bare cubic TaN(100), distorted, surface Ta atom (bonded to 5 N, and to Ge of the adsorbate; 0.6 Å below the adsorbate-free surface's top heavy atom) beside reacted GeCl4 (split into Cl2Ge (on Ta) and 2 × Cl (on Ta)), coverage 0.65 per nm² / RPBE ΔSCF on r2SCAN+rVV10 geometries (remark: its lab check passed, but had no case like this; the thin slab distorts; the surface is metastable, as it has a lower form; the slab is probably too thin, so it may be 0.4 eV off; its calibration, in a metal, may not carry over; other products may be lower) / Ta 4f7/2 binding energy (referenced to the Fermi level, calibrated to one measured line): 23.34 eV